Calculations on Ge substituting for Si in Co2FeSi [Fm-3m] (1 in 8) with HSE06 (remark: doubtful: it includes the strain energy of another functional's geometry) yield a substitutional energy of 0.77 eV.

Calculations on Ru(In) (site 1 of 5) in In5AlP4Sb2 [P1] (1-in-20 replacement) with PET-OMat-S+D3(BJ) (machine-learned potential) yield a substitutional energy of 1.11 eV.